According to DFT (LDA), monoclinic CuAgHgSnSe2Te2 in C2 (remark: doubtful: it includes the strain energy of another functional's geometry) has an energy of mixing from Ag2HgSnSe2Te2 and Cu2HgSnSe2Te2 in the Fmm2 structure of -3.656 meV/atom.
According to HSEsol, monoclinic CuHg2GaTeS3 in Cm has a volume of 23.4 Å³ per atom.
According to PBEsol+D3(BJ), trigonal MgPbZnSe3 in P3m1 has an electron effective mass of 0.58 electron masses.
According to r2SCAN+SOC, orthorhombic ordered Ta0.5Nb0.5Sb in Pmm2 has a formation energy of -0.11 eV per atom.
According to DFT-PBEsol, orthorhombic ordered Mg0.75Zn0.25O in Pmm2 (+1.5% (001) biaxial strain) has a lowest optical phonon at the zone centre (negative if imaginary) of 100.4 cm⁻¹, a mean lattice thermal conductivity at 300 K of 21.36 W/(m K) and a mean lattice thermal conductivity at 300 K with a single isotope of each element of 22.03 W/(m K).
At the rMGGAC level, Rb2AcYS4 in P2/m shows a hole mass (harmonic mean over directions) of 0.821 m_e.
At the BEEF-vdW level, Mo2IrNi in Pmmm shows a calculated band gap of 0.00 eV.
According to PET-OMAD-S+D3(BJ) (machine-learned potential), rhombohedral ordered AlP0.75As0.25 in R3m has a bulk modulus of 83 GPa.